DFT results

PBEsol on r2SCAN geometries run on RuAl in Pm-3m, no. 221, Co incorporated on the Al sublattice (Co(Al)) finished: magnetic moment of Co = 1.25 μB
RPBE on r2SCAN geometries run on Mo2N in I41/amd, no. 141, Co diffusing by the vacancy mechanism, substituting for Mo, as a complex with a vacant Mo site finished: magnetic moment of Co (at the transition state) = 0.82 μB
DFT (r2SCAN) run on V2AlC in P63/mmc, no. 194, Co incorporated on the Al sublattice (Co(Al)) finished: magnetic moment of Co = 1.79 μB, relaxation volume = -1.8 Å³, shortest Co-V distance = 2.71 Å, shortest Co-Al distance = 2.79 Å
DFT (r2SCAN) run on Ag in Fm-3m, Co on Ag's site at the intrinsic stacking fault on (111) finished: magnetic moment of Co (on the site nearest the fault plane) = 2.00 μB, magnetic moment of Co (far from the fault) = 2.02 μB
optB86b-vdW on r2SCAN geometries run on MoC in P-6m2, no. 187, Co diffusing by the vacancy mechanism, substituting for Mo, as a complex with a vacant Mo site finished: magnetic moment of Co (at the transition state) = 0.0 μB
RPBE on r2SCAN geometries run on RuTi in Pm-3m, no. 221, Co diffusing by the vacancy mechanism, substituting for Ru, as a complex with a vacant Ru site finished: magnetic moment of Co (in the lowest state) = 0.0 μB
RPBE on r2SCAN geometries run on MoP in P-6m2, no. 187, Co diffusing by the vacancy mechanism, substituting for P, as a complex with a vacant P site finished: magnetic moment of Co (in the lowest state) = 1.05 μB
DFT (r2SCAN) run on Si in Fd-3m, interstitial Co at the extrinsic stacking fault on (111), charge +1 finished: magnetic moment of Co (on the lowest site in or beside the fault) = 1.62 μB, magnetic moment of Co (far from the fault) = 1.61 μB
DFT (r2SCAN) run on Rh in Fm-3m, Co on Rh's site at the intrinsic stacking fault on (111) (remark: this method probably overstates the magnetism) finished: magnetic moment of Co (on the site nearest the fault plane) = 2.22 μB, magnetic moment of Co (far from the fault) = 2.14 μB
RPBE on r2SCAN geometries run on Os in P63/mmc, Co on Os's site finished: magnetic moment of Co = 0.0 μB
optB86b-vdW on r2SCAN geometries run on Ir in Fm-3m, no. 225, Co diffusing by the vacancy mechanism, substituting for Ir, as a complex with a vacant Ir site finished: magnetic moment of Co (in the lowest state) = 0.77 μB
PBEsol on r2SCAN geometries run on Ta in Im-3m, no. 229, Co diffusing by the vacancy mechanism, substituting for Ta, as a complex with a vacant Ta site finished: magnetic moment of Co (in the lowest state) = 0.0 μB
DFT (r2SCAN) run on Ta2AlC in P63/mmc, no. 194, Co incorporated on the Al sublattice (Co(Al)) finished: magnetic moment of Co = 1.83 μB, relaxation volume = -0.9 Å³, shortest Co-Ta distance = 2.81 Å, shortest Co-Al distance = 2.93 Å
DFT (r2SCAN) run on ZnSe in F-43m, no. 216, Co_Zn at the ISF on the (111) plane, charge state 0 finished: magnetic moment of Co (on the site nearest the fault plane) = 2.47 μB, magnetic moment of Co (far from the fault) = 2.47 μB
PBEsol on r2SCAN geometries run on Ta2C in P-3m1, no. 164, Co diffusing by the vacancy mechanism, substituting for Ta, as a complex with a vacant Ta site finished: magnetic moment of Co (in the lowest state) = 0.0 μB
PBEsol on r2SCAN geometries run on Ti5Si3 in P63/mcm, no. 193, Co diffusing by the vacancy mechanism, substituting for Ti, as a complex with a vacant Ti site finished: magnetic moment of Co (at the transition state) = 0.0 μB
DFT (r2SCAN) run on ZnO in P63mc, no. 186, Co_Zn at the (10-10) IDB* inversion domain boundary, charge state 0 finished: magnetic moment of Co (on the site nearest the fault plane) = 2.61 μB, magnetic moment of Co (far from the fault) = 2.61 μB
DFT (r2SCAN) run on Ti2N in P42/mnm, no. 136, Co incorporated on the N sublattice (Co(N)) finished: magnetic moment of Co = 0.0 μB, relaxation volume = 13.1 Å³, shortest Co-Ti distance = 2.19 Å
optB86b-vdW on r2SCAN geometries run on CuAl2 in I4/mcm, no. 140, Co incorporated on the Al sublattice (Co(Al)) finished: magnetic moment of Co = 0.53 μB
DFT (r2SCAN) run on Ti in P63/mmc, no. 194, Co diffusing by the vacancy mechanism, substituting for Ti, as a complex with a vacant Ti site finished: magnetic moment of Co (in the lowest state) = 1.52 μB, relaxation volume (in the lowest state) = -12.5 Å³, shortest Co-Ti distance (in the lowest state) = 2.62 Å
optB86b-vdW on r2SCAN geometries run on Ti2AlN in P63/mmc, no. 194, Co diffusing by the vacancy mechanism, substituting for Al, as a complex with a vacant Al site finished: magnetic moment of Co (at the transition state) = 0.55 μB
DFT-PBEsol run on Mo in Im-3m, no. 229, Co solute atom at the (110) surface, one terrace-adsorbed Co atom per 8.1 Å of ledge, on an unreconstructed vicinal (5 4 -1) face with ledges along [1-11] and terraces 11.5 Å across finished: magnetic moment of Co = 0.2 μB
PBEsol on r2SCAN geometries run on Ti2AlC in P63/mmc, Co migration by the interstitial mechanism finished: magnetic moment of Co (in the lowest state) = 0.0 μB
HSE06 on r2SCAN geometries run on W2C in P-31m, no. 162, Co diffusing by the vacancy mechanism, substituting for W, as a complex with a vacant W site (remark: a hybrid on so coarse a k-mesh is unreliable in a metal) finished: magnetic moment of Co (at the transition state) = 1.85 μB